| Formula | Space group | System | Method | Remark | Result |
|---|---|---|---|---|---|
| pristine RuAl(110) | - | C atom (bonded to 3 H and Si) of intact adsorbed SiMeCl3, adsorbed at an areal density of 1.00/nm² | RPBE ΔSCF on r2SCAN+rVV10 geometries | its lab check passed, but had no case like this; at best metastable, as a reacted form is lower | C 1s binding energy (referenced to the Fermi level, calibrated to one measured line) 285.01 eV |
| bare W(110) | - | reaction Hf(NMe2)4 → C8H23HfN4* + H* (by C-H scission; Hf(NMe2)4 = tetrakis(dimethylamido)hafnium) at a full inhibitor layer of butanal (bound by butanal → C4H7O* + ½ H2; 4.0 per nm²), 1.48 nm² cell | rev-vdW-DF2//r2SCAN+rVV10 | not checked against measurements; an unconfirmed saddle | saddle-point energy relative to the isolated reactants 0.86 eV; activation energy from the adsorbed state 1.43 eV; change in transition-state energy on inhibition, inhibited minus uninhibited, most favourable site on each surface 3.90 eV |
| diamond cubic Si | Fd-3m | Pd on Si's site, net spin 0 μB at charge 0 and 1 μB at charge -1 | HSE06 + one-dimensional multiphonon theory | the spin is unsure; the carrier changes its orbital on the way; from an extrapolated curve; such values missed their lab check badly, and real capture can be far faster | σn (direct multiphonon, 300 K, q = 0) 4.7e-17 cm²; σn (direct multiphonon, 150 K, q = 0) 4.5e-17 cm²; σn (direct multiphonon, 450 K, q = 0) 4.2e-17 cm²; Cn (300 K, direct multiphonon capture, defect charge q = 0 before capture) 9.7e-10 cm³/s; local Arrhenius activation energy of the electron-capture cross-section σn at about 300 K, trap charge 0 before capture 0.00 eV |
| conversion of adsorbed MoBr2 and adsorbed hydrogen into adsorbed MoBr and adsorbed HBr on Mo(111) | - | - | optB88-vdW//rev-vdW-DF2 | the same calculation in rev-vdW-DF2 missed its lab check; probably too high; no saddle, and the path may rise further; the top lies below the separated reactants or products | top of the proposed energy profile, referenced to the individually adsorbed reactants 2.33 eV |
| gaseous Sn(NHMe)(NEtMe) | - | name: (ethylmethylamido)(methylamido)tin | B2GP-PLYP-D3(BJ)//ωB97X-D3(BJ) | not checked against measurements | vertical ionization potential 7.62 eV; adiabatic ionization energy (AIE) 7.15 eV; electron affinity E(optimized neutral) − E(optimized anion) 0.21 eV; vertical electron detachment energy of the anion 0.60 eV |
| MoP | P-6m2 | free-standing 1.2 nm diameter [10-10] nanowire, 44 atoms per repeat, as Mo22P22 | PBEsol on rescaled r2SCAN geometries | functionals differ widely on its moments | max. site magnetic moment 0.33 Bohr magnetons; lowest site magnetic moment (largest moment taken as positive) -0.09 Bohr magnetons; sum of local magnetic moments per 44-atom cell 0.89 Bohr magnetons |
| non-crystalline In–Ga–Zn oxide with [In]:[Ga]:[Zn] = 4:2:3 | - | O atom (bonded to 2 In, 1 Ga and 1 Zn; to 2 In and 1 Ga without the defect; 3.83 Å from the defect) at interstitial H (charge +1; as a hydroxyl; nearest metals Zn at 2.3 Å, In at 2.4 Å, Ga at 2.5 Å, Zn at 2.7 Å and In at 3.0 Å) | r2SCAN | such values missed their lab check; a learned potential made the glass; includes a lasting rearrangement of the glass | nuclear quadrupole coupling constant C_Q of ¹⁷O -3.33 MHz; quadrupolar asymmetry parameter ηQ 0.77 |
| amorphous SiO2 with 4.1 OH per nm² | - | reaction O-[C3H9Si]* + Hf(MeCp)2Me2 → O-Hf(MeCp)2Me* + [C3H9Si]Me (Hf(MeCp)2Me2 = dimethylbis(methylcyclopentadienyl)hafnium) at a full inhibitor layer of (dimethylamino)trimethylsilane (bound by SiMe3(NMe2) + H* → SiC3H9* + C2H7N; 2.8 per nm²), less one molecule per cell,, 1.45 nm² cell, gas at 10 Pa | transition-state theory on optB88-vdW//r2SCAN+rVV10 | not checked against measurements; a higher saddle may lie on the way; from a constrained structure, not a true saddle; one patch of a glass that a learned potential made; the slab has a lower form; with estimated vibrations | log10 of the first-order rate constant for reaction of the adsorbed species, in s⁻¹, at 250 °C -21.3 |
| polar o-phase of HfO2 (space group Pca2_1) doped with Ta at 12.5% of cation sites and charge-balanced by vacancies on 3.12% of cation sites | - | zero stress, single Hf27Ta4O64 SQS, homogeneous polarization switching via the tetragonal phase | HSE06 on r2SCAN+rVV10 geometries | not checked against measurements; the tetragonal structure is distorted | activation barrier for ferroelectric switching 65.2 meV per formula unit |
| the gas-phase dissociative electron attachment e⁻ + RuOCl4 → RuCl4⁻ + O | - | - | ωB97M-V//ωB97X-D3(BJ) | not checked against measurements; unsure, as CCSD(T) disagrees | minimum energy thermochemically required for the reaction at 0 K -1.36 eV |
| a single Ir adatom at a B step (with a triangular microfacet), with Si in every second site of its edge, of Ir(111) | - | - | RPBE | the adatom is metastable, as it's lower once it enters or rearranges the surface; the added element's arrangement is assumed | energy at the lower step edge relative to the terrace -1.151 eV |
| gaseous GaMe2(PH3) | - | name: dimethyl(phosphine)gallium | binary-encounter-Bethe (BEB) theory on Hartree-Fock orbitals with an ωB97M-V threshold | not checked against measurements | electron-impact total ionization cross section (TICS) at 50 eV 14.1 Å²; electron-impact total ionization cross section (TICS) at 70 eV 14.5 Å²; electron-impact total ionization cross section (TICS) at 100 eV 13.8 Å²; electron-impact total ionization cross section (TICS) at 200 eV 10.7 Å²; electron-impact total ionization cross section (TICS) at 500 eV 6.27 Å²; electron-impact total ionization cross section (TICS) at 1000 eV 3.84 Å² |